Relaxed structures from a DFT study of the reaction AsH* → As* + H* (decomposition of an adsorbed fragment; the group's H moves to a surface Ge atom that is bonded to its site) bridging neighbouring atoms of two dimers in one row (Ge and Ge) on otherwise clean Si(001)-2×1, with its top layer of Ge

They can include metastable forms, forms that only their symmetry keeps from distorting, and reference structures, such as a clean host or a free molecule. Many lattices were held, and may come from another functional. Learned potentials proposed many of the starting structures, and made any amorphous part.

A slab (1 As, 16 Ge, 33 H and 96 Si atoms), relaxed in r2SCAN+rVV10 with the first 64 atoms held:
146
Lattice="15.3748 0 0 0 15.3748 0 0 0 25" pbc="T T F"
H 1.922 0.789 6
H 5.766 0.789 6
H 9.609 0.789 6
H 13.453 0.789 6
H 1.922 3.055 6
H 5.766 3.055 6
H 9.609 3.055 6
H 13.453 3.055 6
H 1.922 4.633 6
H 5.766 4.633 6
H 9.609 4.633 6
H 13.453 4.633 6
H 1.922 6.899 6
H 5.766 6.899 6
H 9.609 6.899 6
H 13.453 6.899 6
H 1.922 8.476 6
H 5.766 8.476 6
H 9.609 8.476 6
H 13.453 8.476 6
H 1.922 10.742 6
H 5.766 10.742 6
H 9.609 10.742 6
H 13.453 10.742 6
H 1.922 12.32 6
H 5.766 12.32 6
H 9.609 12.32 6
H 13.453 12.32 6
H 1.922 14.586 6
H 5.766 14.586 6
H 9.609 14.586 6
H 13.453 14.586 6
Si 1.922 1.922 6.968
Si 5.766 1.922 6.968
Si 9.609 1.922 6.968
Si 13.453 1.922 6.968
Si 1.922 5.766 6.968
Si 5.766 5.766 6.968
Si 9.609 5.766 6.968
Si 13.453 5.766 6.968
Si 1.922 9.609 6.968
Si 5.766 9.609 6.968
Si 9.609 9.609 6.968
Si 13.453 9.609 6.968
Si 1.922 13.453 6.968
Si 5.766 13.453 6.968
Si 9.609 13.453 6.968
Si 13.453 13.453 6.968
Si 0 1.922 8.327
Si 3.844 1.922 8.327
Si 7.687 1.922 8.327
Si 11.531 1.922 8.327
Si 0 5.766 8.327
Si 3.844 5.766 8.327
Si 7.687 5.766 8.327
Si 11.531 5.766 8.327
Si 0 9.609 8.327
Si 3.844 9.609 8.327
Si 7.687 9.609 8.327
Si 11.531 9.609 8.327
Si 0 13.453 8.327
Si 3.844 13.453 8.327
Si 7.687 13.453 8.327
Si 11.531 13.453 8.327
Si 3.871 -0.001 9.691
Si 15.332 0.002 9.677
Si 3.904 3.848 9.689
Si 7.685 3.844 9.69
Si 11.574 3.847 9.695
Si 15.358 3.843 9.685
Si 3.845 7.679 9.67
Si 7.651 7.688 9.677
Si 11.555 7.684 9.68
Si 15.329 7.684 9.675
Si 3.87 11.543 9.662
Si 7.675 11.53 9.678
Si 11.565 11.529 9.689
Si 15.351 11.532 9.679
Si 7.645 15.373 9.69
Si 11.54 15.371 9.687
Si 1.905 0.004 10.958
Si 1.948 3.846 10.957
Si 9.627 3.846 10.996
Si 1.898 7.686 10.96
Si 9.598 7.659 10.963
Si 1.934 11.534 10.954
Si 9.616 11.497 10.988
Si 9.586 15.35 10.986
Si 5.759 0.005 11.137
Si 13.437 0.01 11.104
Si 5.807 3.856 11.129
Si 13.475 3.85 11.124
Si 5.736 7.669 11.073
Si 13.446 7.673 11.107
Si 13.468 11.527 11.111
Si 5.763 11.573 11.063
Si 1.928 1.925 12.292
Si 9.612 1.904 12.313
Si 1.927 5.765 12.296
Si 9.656 5.771 12.336
Si 1.934 9.613 12.288
Si 9.727 9.555 12.305
Si 9.569 13.417 12.32
Si 1.922 13.455 12.288
Si 5.682 9.626 12.371
Si 5.779 1.936 12.529
Si 13.455 1.921 12.512
Si 5.775 5.792 12.527
Si 13.435 5.764 12.524
Si 13.483 9.599 12.489
Si 5.773 13.448 12.533
Si 13.475 13.463 12.485
Si 7.699 9.684 13.525
Si 11.473 13.424 13.737
Si 0.079 1.799 13.782
Si 7.776 1.827 13.811
Si 3.774 2.059 13.789
Si 11.466 2.057 13.804
Si 3.775 5.643 13.788
Si 11.457 5.792 13.829
Si 0.071 5.899 13.778
Si 7.776 5.893 13.832
Si 0.089 9.478 13.774
Si 11.525 9.465 13.789
Si 3.783 9.745 13.776
Si 3.765 13.327 13.781
Si 0.079 13.583 13.783
Si 7.763 13.548 13.85
Ge 2.909 0.006 14.593
Ge 10.553 0.042 14.64
Ge 0.936 3.853 14.593
Ge 8.719 3.859 14.646
Ge 2.918 7.696 14.591
Ge 0.942 11.529 14.589
Ge 8.489 11.505 14.944
Ge 8.79 7.814 14.959
Ge 10.97 11.455 14.98
Ge 0.527 0.005 15.394
Ge 8.174 0.014 15.432
Ge 3.32 3.85 15.404
Ge 11.092 3.901 15.363
Ge 0.531 7.691 15.396
Ge 11.256 7.659 15.399
Ge 3.332 11.533 15.396
As 7.302 9.533 15.877
H 11.446 11.514 16.44

A slab (1 As, 16 Ge, 33 H and 96 Si atoms), relaxed in r2SCAN+rVV10 with the first 64 atoms held:
146
Lattice="15.3748 0 0 0 15.3748 0 0 0 25" pbc="T T F"
H 1.922 0.789 6
H 5.766 0.789 6
H 9.609 0.789 6
H 13.453 0.789 6
H 1.922 3.055 6
H 5.766 3.055 6
H 9.609 3.055 6
H 13.453 3.055 6
H 1.922 4.633 6
H 5.766 4.633 6
H 9.609 4.633 6
H 13.453 4.633 6
H 1.922 6.899 6
H 5.766 6.899 6
H 9.609 6.899 6
H 13.453 6.899 6
H 1.922 8.476 6
H 5.766 8.476 6
H 9.609 8.476 6
H 13.453 8.476 6
H 1.922 10.742 6
H 5.766 10.742 6
H 9.609 10.742 6
H 13.453 10.742 6
H 1.922 12.32 6
H 5.766 12.32 6
H 9.609 12.32 6
H 13.453 12.32 6
H 1.922 14.586 6
H 5.766 14.586 6
H 9.609 14.586 6
H 13.453 14.586 6
Si 1.922 1.922 6.968
Si 5.766 1.922 6.968
Si 9.609 1.922 6.968
Si 13.453 1.922 6.968
Si 1.922 5.766 6.968
Si 5.766 5.766 6.968
Si 9.609 5.766 6.968
Si 13.453 5.766 6.968
Si 1.922 9.609 6.968
Si 5.766 9.609 6.968
Si 9.609 9.609 6.968
Si 13.453 9.609 6.968
Si 1.922 13.453 6.968
Si 5.766 13.453 6.968
Si 9.609 13.453 6.968
Si 13.453 13.453 6.968
Si 0 1.922 8.327
Si 3.844 1.922 8.327
Si 7.687 1.922 8.327
Si 11.531 1.922 8.327
Si 0 5.766 8.327
Si 3.844 5.766 8.327
Si 7.687 5.766 8.327
Si 11.531 5.766 8.327
Si 0 9.609 8.327
Si 3.844 9.609 8.327
Si 7.687 9.609 8.327
Si 11.531 9.609 8.327
Si 0 13.453 8.327
Si 3.844 13.453 8.327
Si 7.687 13.453 8.327
Si 11.531 13.453 8.327
Si 7.64 -0.001 9.69
Si 11.543 0 9.693
Si 15.333 0.001 9.678
Si 3.886 3.842 9.686
Si 7.664 3.849 9.691
Si 11.577 3.849 9.695
Si 15.368 3.84 9.677
Si 3.828 7.677 9.665
Si 7.637 7.69 9.685
Si 11.548 7.689 9.687
Si 15.332 7.685 9.678
Si -0.001 11.535 9.672
Si 3.869 11.539 9.665
Si 7.671 11.528 9.682
Si 11.592 11.529 9.684
Si 3.867 15.369 9.686
Si 9.582 0.003 10.986
Si 1.937 3.85 10.969
Si 9.619 3.86 10.983
Si 1.893 7.681 10.973
Si 9.588 7.722 10.978
Si 1.938 11.52 10.968
Si 9.638 11.556 10.96
Si 1.908 15.371 10.957
Si 13.44 0.006 11.11
Si 5.783 3.834 11.128
Si 13.487 3.838 11.111
Si 5.713 7.653 11.072
Si 13.441 7.684 11.108
Si 5.759 11.546 11.074
Si 13.498 11.544 11.101
Si 5.754 15.351 11.133
Si 1.922 1.916 12.285
Si 9.606 1.937 12.322
Si 1.94 5.76 12.304
Si 9.593 5.811 12.324
Si 1.954 9.606 12.297
Si 9.697 9.649 12.323
Si 9.597 13.45 12.322
Si 1.929 13.45 12.289
Si 5.62 9.598 12.387
Si 5.75 1.903 12.519
Si 13.474 1.922 12.514
Si 5.683 5.764 12.521
Si 13.508 5.756 12.499
Si 13.546 9.618 12.478
Si 5.77 13.418 12.535
Si 13.484 13.463 12.5
Si 7.644 9.516 13.523
Si 7.738 1.719 13.807
Si 0.093 1.797 13.791
Si 3.757 2.046 13.789
Si 11.473 2.05 13.792
Si 11.501 5.615 13.756
Si 3.712 5.703 13.819
Si 7.694 5.771 13.781
Si 0.106 5.915 13.806
Si 0.128 9.465 13.796
Si 3.734 9.657 13.807
Si 11.585 9.827 13.765
Si 3.767 13.306 13.791
Si 11.486 13.348 13.759
Si 7.778 13.442 13.828
Si 0.095 13.577 13.792
Ge 10.595 0 14.599
Ge 0.964 3.853 14.589
Ge 10.899 7.732 14.573
Ge 0.975 11.525 14.59
Ge 2.909 15.362 14.591
Ge 8.63 3.744 14.653
Ge 8.682 11.437 14.897
Ge 3.149 7.685 15.028
Ge 8.468 7.715 14.995
Ge 0.529 -0.001 15.402
Ge 11.029 3.848 15.406
Ge 3.336 3.853 15.382
Ge 0.597 7.693 15.422
Ge 3.357 11.502 15.38
Ge 11.154 11.567 15.418
Ge 8.218 15.291 15.409
As 7.267 9.677 15.878
H 3.85 7.693 16.406

A slab (1 As, 16 Ge, 33 H and 96 Si atoms), relaxed in r2SCAN+rVV10 with the first 64 atoms held:
146
Lattice="15.3748 0 0 0 15.3748 0 0 0 25" pbc="T T F"
H 1.922 0.789 6
H 5.766 0.789 6
H 9.609 0.789 6
H 13.453 0.789 6
H 1.922 3.055 6
H 5.766 3.055 6
H 9.609 3.055 6
H 13.453 3.055 6
H 1.922 4.633 6
H 5.766 4.633 6
H 9.609 4.633 6
H 13.453 4.633 6
H 1.922 6.899 6
H 5.766 6.899 6
H 9.609 6.899 6
H 13.453 6.899 6
H 1.922 8.476 6
H 5.766 8.476 6
H 9.609 8.476 6
H 13.453 8.476 6
H 1.922 10.742 6
H 5.766 10.742 6
H 9.609 10.742 6
H 13.453 10.742 6
H 1.922 12.32 6
H 5.766 12.32 6
H 9.609 12.32 6
H 13.453 12.32 6
H 1.922 14.586 6
H 5.766 14.586 6
H 9.609 14.586 6
H 13.453 14.586 6
Si 1.922 1.922 6.968
Si 5.766 1.922 6.968
Si 9.609 1.922 6.968
Si 13.453 1.922 6.968
Si 1.922 5.766 6.968
Si 5.766 5.766 6.968
Si 9.609 5.766 6.968
Si 13.453 5.766 6.968
Si 1.922 9.609 6.968
Si 5.766 9.609 6.968
Si 9.609 9.609 6.968
Si 13.453 9.609 6.968
Si 1.922 13.453 6.968
Si 5.766 13.453 6.968
Si 9.609 13.453 6.968
Si 13.453 13.453 6.968
Si 0 1.922 8.327
Si 3.844 1.922 8.327
Si 7.687 1.922 8.327
Si 11.531 1.922 8.327
Si 0 5.766 8.327
Si 3.844 5.766 8.327
Si 7.687 5.766 8.327
Si 11.531 5.766 8.327
Si 0 9.609 8.327
Si 3.844 9.609 8.327
Si 7.687 9.609 8.327
Si 11.531 9.609 8.327
Si 0 13.453 8.327
Si 3.844 13.453 8.327
Si 7.687 13.453 8.327
Si 11.531 13.453 8.327
Si 7.657 0 9.686
Si 15.323 0.001 9.679
Si 3.908 3.847 9.692
Si 7.685 3.845 9.686
Si 11.566 3.848 9.695
Si 15.355 3.843 9.689
Si 3.846 7.68 9.671
Si 7.663 7.686 9.676
Si 11.542 7.684 9.68
Si 15.316 7.686 9.68
Si 3.877 11.541 9.663
Si 7.69 11.532 9.678
Si 11.566 11.53 9.687
Si 15.341 11.531 9.676
Si 3.88 15.371 9.695
Si 11.532 15.373 9.684
Si 1.93 11.531 10.941
Si 1.904 0.008 10.954
Si 1.952 3.845 10.96
Si 9.62 3.861 10.997
Si 1.891 7.681 10.958
Si 9.598 7.687 10.983
Si 9.627 11.517 10.993
Si 9.589 15.352 10.995
Si 5.776 0.001 11.132
Si 13.425 0.01 11.102
Si 5.811 3.85 11.13
Si 13.468 3.852 11.123
Si 5.745 7.652 11.061
Si 13.428 7.676 11.11
Si 13.467 11.525 11.115
Si 5.772 11.567 11.061
Si 1.926 1.922 12.302
Si 9.616 1.917 12.302
Si 1.919 5.766 12.304
Si 9.645 5.785 12.339
Si 1.926 9.619 12.282
Si 9.75 9.595 12.32
Si 1.919 13.446 12.274
Si 9.59 13.429 12.34
Si 5.742 9.608 12.35
Si 5.806 1.928 12.53
Si 13.432 1.923 12.506
Si 5.795 5.785 12.529
Si 13.405 5.764 12.524
Si 13.419 9.597 12.497
Si 5.846 13.442 12.526
Si 13.419 13.465 12.482
Si 7.734 9.618 13.54
Si 0.045 9.433 13.745
Si 3.824 9.616 13.719
Si 3.809 13.452 13.714
Si 0.044 13.609 13.741
Si 0.059 1.804 13.773
Si 7.796 1.798 13.816
Si 11.45 2.041 13.802
Si 3.796 2.078 13.783
Si 3.787 5.625 13.78
Si 11.438 5.796 13.838
Si 0.049 5.884 13.771
Si 11.496 9.59 13.849
Si 11.462 13.298 13.796
Si 7.779 5.884 13.855
Si 7.806 13.49 13.887
Ge 2.883 0.07 14.613
Ge 0.928 3.847 14.593
Ge 2.889 7.632 14.625
Ge 0.727 11.52 14.578
Ge 10.601 15.353 14.6
Ge 8.715 3.837 14.653
Ge 8.691 11.463 14.925
Ge 8.765 7.799 15.006
Ge 3.188 11.534 14.978
Ge 0.495 0.004 15.387
Ge 3.317 3.851 15.4
Ge 11.089 3.889 15.364
Ge 0.494 7.675 15.399
Ge 11.243 7.689 15.367
Ge 11.169 11.469 15.39
Ge 8.228 15.363 15.427
As 7.338 9.6 15.879
H 3.575 11.524 16.459
